TaWMoP3 [Cm], -3% biaxial strain in the (100) plane
functional: PET-MAD-S 1.6 (machine-learned potential)
volume: 14.3 Å³ per atom